According to r2SCAN, Ti (P6/mmm) (+1.5% uniaxial strain along [0001], other dimensions held) has a density of electronic states g(E) within roughly 0.2 eV on either side of the Fermi level of 0.852 states/eV per atom, a mean Fermi velocity ⟨vF⟩ of 2.296 10⁵ m/s, a strain energy per atom of 3.231 meV/atom and a longitudinal stress in uniaxial tension (+) or compression (−) of 3.880 GPa.
At the PBEsol level, orthorhombic Nb8Tl (Fmmm) (remark: without LO-TO splitting) shows a maximum zone-center phonon frequency (no LO-TO splitting) of 225 1/cm.
At the vdW-DF-C09 level, NaAlS2 (P-3m1) shows a mean atomic volume of 18 A^3/atom.
At the r2SCAN level, monoclinic ZnTeO4 (P2/c) shows a lowest Γ-point phonon frequency excluding acoustic modes (imaginary reported as negative) of 114.4 1/cm.